CdZn4Te5 (I-4m2), +1.5% biaxial strain in the (001) plane, other dimensions held | PBE | energy relative to the unstrained cell 3.444 meV/atom | mean in-plane stress, positive in tension 1.283 GPa
Mg2TiGeO6 (R3), under 20 GPa | GLLB-SC | theoretical band gap 6.0 eV
wurtzite AlN (P63mc), +1% uniaxial strain along [0001] | PBEsol | mean transverse strain -0.201 %
CSi5 (P-6m2), +0.5% (0001) biaxial strain | PBEsol | density of states within about 0.4 eV of the Fermi level 0.150 states/eV per atom | energy relative to the unstrained cell 0.507 meV/atom | mean in-plane stress, positive in tension 1.018 GPa
In4GaAs2Bi3 (I-4m2), at the lattice parameters of In4GaAs2Sb3 | SevenNet-0 (machine-learned potential) | lowest optical phonon at the zone centre (negative if imaginary) 20.65 cm⁻¹
ZnGa2S2Se2 (Cmm2) | PBE (remark: without LO-TO splitting) | top optical phonon 321 cm-1
CuAu-ordered In0.5Ga0.5Sb | LDA (remark: doubtful: it includes the strain energy of another functional's geometry) | energy relative to the P3m1 structure -15.92 meV/atom
InAl2N3 (Cmc21) | r2SCAN | volume 12 Å³/atom